Simulation summary

one H2O molecule on free-standing graphene with a four-atom hole (one C and its three neighbours) was studied in transition-state theory on RPBE-D3(0) on r²SCAN+rVV10 geometries (remark: not checked against measurements; assumes that the spin changes freely; rough, by a factor of ten or more; no tunnelling), where its log10 of the number of permeation-barrier crossings per pore per second from feed gas at 1 bar and 25 °C equals -56.2 and its log10 of the number of permeation-barrier crossings per pore per second from feed gas at 1 bar and 400 °C equals -22.3.

Within transition-state theory on r²SCAN+rVV10, one F atom on free-standing graphene with a divacancy rebuilt as three pentagons and three heptagons (remark: not checked against measurements; bonds of the sheet break open; the atom probably desorbs more easily than it passes; rough, by a factor of ten or more; no tunnelling) is found to have a log₁₀ of the rate in s⁻¹ of crossing the membrane's permeation barrier from the landing site (T = 25 °C) of -60.4, a log10 of the prefactor for crossing the barrier through the sheet in s⁻¹, from where it lands, 25 °C of 12.1, a log₁₀ of the rate in s⁻¹ of crossing the membrane's permeation barrier from the landing site (T = 400 °C) of -19.8 and a log10 of the prefactor for crossing the barrier through the sheet in s⁻¹, from where it lands, 400 °C of 12.3.

a single phosphorus atom on a pristine suspended single-layer 1H-WS2 membrane was studied in transition-state theory on RPBE-D3(0) on r²SCAN+rVV10 geometries (remark: not checked against measurements; the atom probably desorbs more easily than it passes; rough, by a factor of ten or more; no tunnelling), where its log₁₀ of the rate in s⁻¹ of crossing the membrane's permeation barrier from the landing site (T = 25 °C) equals -58.7 and its log₁₀ of the rate in s⁻¹ of crossing the membrane's permeation barrier from the landing site (T = 400 °C) equals -19.6.

atomic neon (one atom) on free-standing single-layer graphene with one V_C defect was studied in transition-state theory on RPBE-D3(0) on r²SCAN+rVV10 geometries (remark: not checked against measurements; a lower path may be missing; rough, by a factor of ten or more; no tunnelling), where its log10 of the number of permeation-barrier crossings per pore per second from feed gas at 1 bar and 25 °C equals -109.4 and its log10 of the number of permeation-barrier crossings per pore per second from feed gas at 1 bar and 400 °C equals -45.1.

single Se atom on free-standing h-BN (monolayer), four-atom vacancy of one N and its three neighbours, 6 rim–H terminations was studied in transition-state theory on r²SCAN+rVV10 (remark: not checked against measurements; the atom probably desorbs more easily than it passes; rough, by a factor of ten or more; no tunnelling), where its log₁₀ of the rate in s⁻¹ of crossing the membrane's permeation barrier from the landing site (T = 25 °C) equals -15.3, its log10 of the prefactor for crossing the barrier through the sheet in s⁻¹, from where it lands, 25 °C equals 12.1, its log₁₀ of the rate in s⁻¹ of crossing the membrane's permeation barrier from the landing site (T = 400 °C) equals -0.1 and its log10 of the prefactor for crossing the barrier through the sheet in s⁻¹, from where it lands, 400 °C equals 12.1.